Computed values

[MoO(C2H6O7P2)(OH)(H2O)2] (solvent: water), distorted octahedral, doublet, ligand bound by 2 phosphoryl O, protonated at alcohol O and phosphoryl O ×2; ligand, in any protonation state: 1-hydroxyethane-1,1-diphosphonate
functional: ωB97M-V/SMD//B3LYP-D4 with no outer waters
Mo partial atomic charge (IAO): 1.82 e
IAO charge on the 1-hydroxyethane-1,1-bisphosphonate ligand: -1.31 e
average net charge per water ligand from IAO population analysis: 0.17 e
oxo ligand charge (IAO): -0.48 e
IAO fragment charge of the hydroxido ligand: -0.37 e
IAO charge on the most positive H: 0.457 e